Computed values

Crystal; Symmetry; Method; Calculated band gap [eV]
Ba6IrO2; C2/m; HSE12s; 0.00